With PBE, we obtain for As4S3Te3 in C2/m (on the lattice of Sb4S3Te3) (remark: doubtful) a N(E) within ~0.2 eV of EF of 0.111 states/eV per atom. With optB88-vdW, we obtain for Ni4GeSi3 in Pm (+1.12% shear strain between [001] and [100]) a N(E) within ~0.2 eV of EF of 0.307 states/eV per atom, an energy difference ΔE with respect to the unstrained lattice of 0.592 meV/atom and a shearing stress (τ) of 1.326 GPa. Calculations on CdTe in P63/mmc with RPBE yield a N(E) within ~0.2 eV of EF of 0.201 states/eV per atom and a Fermi velocity averaged over the Fermi surface of 4.181 10⁵ m/s. Calculations on TaIrCo2 in P4/mmm (at 10 GPa) with LDA (VWN) yield a N(E) within ~0.2 eV of EF of 0.779 states/eV per atom and a Fermi velocity averaged over the Fermi surface of 3.292 10⁵ m/s. With PBEsol, we obtain for MnRuP2 in P21/m, #11 ((100) plane strained biaxially by -4.5%, remaining dimensions unchanged) a N(E) within ~0.2 eV of EF of 0.376 states/eV per atom, an energy difference ΔE with respect to the unstrained lattice of 95.98 meV/atom and a mean in-plane stress σ∥ (positive = tensile) of -31.44 GPa. Calculations on Pd in Fm-3m, #225 ([111] axis strained uniaxially by +1%) with PBE yield a N(E) within ~0.2 eV of EF of 2.250 states/eV per atom, a Fermi velocity averaged over the Fermi surface of 2.738 10⁵ m/s, an energy difference ΔE with respect to the unstrained lattice of 0.736 meV/atom and a longitudinal stress in uniaxial tension (+) or compression (−) of 1.613 GPa. With PBE, we obtain for B11 ZrAg in P4/nmm a N(E) within ~0.2 eV of EF of 0.579 states/eV per atom and a Fermi velocity averaged over the Fermi surface of 4.645 10⁵ m/s. With PBEsol, we obtain for CePd2Ge2 in I4/mmm, #139 (under an applied pressure of 8 GPa) a N(E) within ~0.2 eV of EF of 1.343 states/eV per atom.